Simulation summary

1. amorphous InGaZnO4 (cooled at 3 K/ps), In atom (bonded to 5 O at 2.06 to 2.31 Å) (the lower in coupling of 2 such), defect-free, quenched sample 5: HSE06 on r2SCAN geometries (remark: such values missed their lab check, which had only other elements; a learned potential made the glass) ¹¹⁵In NQCC (C_Q) 209 MHz
2. GaN (space group P63mc) with 1.39% Si occupancy of the N sites (6.1×10²⁰ Si atoms per cm³), neutral dopants arranged periodically, cell fixed to the undoped r2SCAN cell: r2SCAN (remark: not checked against measurements) average linear lattice expansion if the cell were free to relax 0.347 %, stress-free strain along c 0.476 %, basal-plane strain upon cell relaxation 0.282 %, dopant lattice expansion coefficient β = (Δa/a)/N 5.68 Å3, theoretical strain-only band gap change ΔEg on doping -0.076 eV
3. Hf(MeCp)2Me(OMe) adsorbed on amorphous SiO2 with 4.1 Si-CH3 per nm², not dissociated, surface concentration 0.69E14 cm-2: r2SCAN+rVV10 (remark: one small patch, and a learned potential made the glass) net QTAIM charge of the adsorbate 0.01 e, vacuum energy level shift on adsorption 0.36 eV
4. perovskite YScO3, stress-free, space group Pnma: r2SCAN+rVV10 (remark: not checked against measurements) fraction of O character at the top of the valence band 0.95, Sc character of the CBM 0.80, Y character of the CBM 0.12, O character of the CBM 0.08
5. regular O atom near the a-Al2O3/a-In3GaZn2O8 interface, 2.0 Å into the amorphous Al2O3 from interface 1, total charge +1, reaction: O-H → H on another O, sought towards the channel's middle: r2SCAN + transition-state theory with a kT/h prefactor (remark: one path at one site in one model; not checked against measurements) decadic logarithm of the forward rate constant in 1/s, corrected for zero-point energy, at 125 °C -7.9, decadic logarithm of the forward rate constant in 1/s, corrected for zero-point energy, at 400 °C 0.8, log10(k_reverse [s⁻¹]) at 125 °C, incl. ZPE 1.7, log10(k_reverse [s⁻¹]) at 400 °C, incl. ZPE 6.5
6. Al3Sc (scandium trialuminide) (space group Pm-3m, No. 221), substitutional Sc on the Al sublattice at an anti-phase boundary on (111), displacement vector 1/2[1-10]: r2SCAN (VASP) defect relaxation volume away from the fault, in the bulk-like region 11.3 Å3
7. AlCl* + H* → Al* + HCl* on the W(110) surface: rev-vdW-DF2 (remark: this method puts whole depositions too far uphill) ΔE_rxn (species adsorbed separately) 2.21 eV
8. electron-induced dipolar dissociation of gaseous MoSCl4 into S⁻ and MoCl4⁺: CCSD(T)//ωB97X-D3(BJ) (remark: not checked against measurements; some of this molecule's thresholds have a large triples correction) thermochemical reaction threshold ΔE(0 K) 9.70 eV
9. a-Al2O3 with an OH site density of 7.2 sites/nm², reaction O-H* + Mo(PhEt)2 → O-Mo(PhEt)(PhEt·H)* (Mo(PhEt)2 = bis(ethylbenzene)molybdenum) at a full inhibitor layer of bis(dimethylamino)dimethylsilane (bound by SiMe2(NMe2)2 + H* → SiC4H12N* + C2H7N; 1.8 per nm²), less one molecule per cell,, 1.11 nm² periodic slab model: HSE06-D3(BJ)//r2SCAN+rVV10 (remark: not checked against measurements; an unconfirmed saddle; one patch of a glass that a learned potential made; the slab has a lower form) apparent activation energy relative to the separated reactants 0.50 eV, ΔETS, inhibited minus uninhibited surface, each at its best site 0.14 eV
10. dissociation of adsorbed CH3CH2CH2 into adsorbed CH3CHCH2 and H on Rh(211): harmonic transition-state theory on rev-vdW-DF2 (remark: this method missed its lab check on barriers) log10 of the rate constant of the forward reaction in s⁻¹ at 200 °C 12.6, log10 of the rate constant of the forward reaction in s⁻¹ at 300 °C 12.6, log10 of the rate constant of the forward reaction in s⁻¹ at 400 °C 12.6, base-10 logarithm of the per-site reverse rate constant in s⁻¹ at 300 °C and unit coverages 7.3
11. ullmannite (nickel antimony sulfide), relaxed using the r2SCAN functional: r2SCAN + SOC average Fermi velocity 3.54 ×10⁵ m/s
12. otherwise H-passivated (111) surface of Si, band of the Si-H stretch of SiH bonded to two Cl and Si (one mode per cell) at the reacting site after the step SiH2Cl2(g) → SiHCl2* + H* (at two neighbouring top atoms (bare Si and bare Si)), slab model with a cell area of 1.2 nm²: r2SCAN+rVV10 (remark: the product may have lower forms) ν̃_harm 2221 cm-1, anharmonicity-corrected wavenumber (Morse model) 2142 cm-1, harmonic frequency ω of the deuterated analog (D for H) 1598 cm-1
13. the gas-phase dissociative ionization e⁻ + BiMe3 → BiMe2⁺ + CH3 + 2 e⁻: B2GP-PLYP-D3(BJ)//ωB97X-D3(BJ) (remark: not checked against measurements) thermochemical reaction threshold ΔE(0 K) 9.25 eV
14. the aqueous conversion of [Cd(H2PO4)(H2O)5]⁺ (octahedral, singlet, ligand bound by 1 phosphoryl O, protonated at phosphoryl O ×2) to [Cd(H2PO4)(H2O)6]⁺ (pentagonal bipyramidal, singlet, ligand bound by 1 phosphoryl O, protonated at phosphoryl O ×2), balanced by liquid water; ligand, in any protonation state: phosphate: r2SCAN-D4/SMD//B3LYP-D4 with no outer waters (remark: not checked against measurements) standard Gibbs free energy change at 25 °C 13.4 kJ/mol
15. the aqueous cleavage of the Si-O bond of Si(OSiH3)2(CH3)-OSiH3 (a cluster model of a low-k organosilicate) by NH3, 3 further explicit waters, etchant at 1 mol/L, associative path: ωB97M-V/C-PCM//B3LYP-D4 (remark: this method missed its lab check) ΔG‡ at 25 °C (maximum rise in G from the reactants or any prior minimum) 143.1 kJ/mol, base-10 logarithm of the per-bond Eyring rate in s⁻¹ at 25 °C and an etchant concentration of 1 mol L⁻¹ -12.3
16. one O atom filling a single Si vacancy 4.4 Å beneath the Co/Si-terminated (100) facet of CoSi, O moves off-site on relaxation: rev-vdW-DF2 O z-coordinate relative to the top atoms of the clean slab (positive towards vacuum) -3.85 angstrom, off-centre displacement of the oxygen atom 1.15 angstrom, shortest O–Si distance 1.73 angstrom, shortest O–Co distance 1.89 angstrom, O Bader charge -1.25 e, maximum host-atom displacement 0.15 angstrom
17. 1,2,4-triazole adsorbed on bare Cu(111), not dissociated, surface concentration 1.14E14 cm-2: r2SCAN+rVV10 shortest N-Cu bond length between adsorbate and surface 2.01 angstrom, largest Δr(C–N) upon adsorption -0.013 angstrom, largest Δr(N–H) upon adsorption 0.013 angstrom, largest Δr(C–H) upon adsorption 0.001 angstrom
18. Si–N bond cleavage in Si(NH2)3-NHCH3 (a cluster model of SiCN) by HF2⁻ in aqueous solution, extra explicit waters: 3, etchant: 1 M, mechanism: associative: ωB97M-V/SMD//B3LYP-D4 (remark: this method missed its lab check; ωB97M-V's Si-N barriers are far below those from measured etch rates) ΔG‡ at 25 °C (maximum rise in G from the reactants or any prior minimum) 29.3 kJ/mol, base-10 logarithm of the per-bond Eyring rate in s⁻¹ at 25 °C and an etchant concentration of 1 mol L⁻¹ 7.7, log10 k_Eyring (second order, per bond, k in L mol⁻¹ s⁻¹, dilute limit, 25 °C) 7.7
19. formation of the NO⁻ fragment ion from gas-phase W(CO)(NO)⁻ by neutral loss of W(CO): ωB97M-V//ωB97X-D3(BJ) (remark: not checked against measurements; unsure, as CCSD(T) disagrees; spin-contaminated; a ground state's spin is unsure) dissociation energy (T = 0 K) 4.82 eV
20. the gas-phase dissociation SiH2ClBr⁻ → SiHClBr⁻ + H: ωB97M-V//ωB97X-D3(BJ) (remark: not checked against measurements) dissociation energy (T = 0 K) 1.79 eV
21. cyclic CH(SiI3)CHCHCHCH adsorbed on the Si-terminated TiSi(210) surface (lattice parameters b < c < a): RPBE//rev-vdW-DF2 (remark: the same calculation in rev-vdW-DF2 missed its lab check) binding energy to the surface (negative if bound) -0.33 eV, formation energy with HI(g), SiH4(g), CH4(g) and H2(g) as reference species 4.55 eV
22. an isolated pair of neutral H and Sn atoms, lowest electronic state found, head-on collision, by centre-of-mass energy: scalar-relativistic MP2 (remark: not checked against measurements) distance of closest approach at 1000 eV 0.2016 angstrom, distance of closest approach at 3000 eV 0.1079 angstrom
23. polar o-phase (Pca21) Hf0.5Zr0.5O2 (011) film with 8 layers of metal ions and vacuum on both sides, polar axis: c, ordering: alternate Hf and Zr planes, adsorbate loading per face: 4 H2O per 37 Å²: r2SCAN+rVV10 (remark: not checked against measurements) mean bond distance from O to its 3 nearest-neighbor cations at the surface the polarization points away from 2.07 angstrom, avg. O Bader charge (bound to 3 cations, negative polar face) -1.28 e, average M–OH bond length for OH attached to 1 metal center at the P− surface 2.07 angstrom, mean Bader charge on OH bonded to 1 cation at the negative polar face -0.67 e, mean distance from OH to its 2 neighboring cations at the surface with negative polarization charge 2.16 angstrom, avg. Bader partial charge of OH (bound to 2 cations, negative polar surface) -0.70 e
24. SiH2I2 adsorbate on a bare m-ZrO2(-111) slab, not dissociated, surface concentration 0.75E14 cm-2: r2SCAN+rVV10 (remark: partly dissociated, with a bond stretched by over 18%; at best metastable, as a reacted form is lower in r2SCAN+rVV10) shortest I-Zr bond length between adsorbate and surface 3.01 angstrom, shortest Si-O bond length between adsorbate and surface 1.66 angstrom, largest Δr(I–Si) upon adsorption 0.649 angstrom, largest Δr(Si–H) upon adsorption -0.009 angstrom